Crystal & Symmetry & System & Method & Work function [eV] \\
\hline
Mg$_8$Ag$_2$In(010) slab & Imm2, No. 44 & 14.2 Å thick film & r²SCAN & 3.66 \\
Pt$_2$Pd$_3$Zn$_2$ & - & (100) surface slab, film thickness ~13 Å, plane indexed on the ordered lattice, Cu replacing the outermost Pd atoms & r²SCAN & 4.67 \\
D019 WIr$_3$(10$\bar{1}$0) slab & - & 19.0 Å thick film & HISS & 5.19 \\
Hf$_2$NbC$_3$(001) slab & I4/mmm, No. 139 & 20.4 Å thick film & MVS & 3.47 \\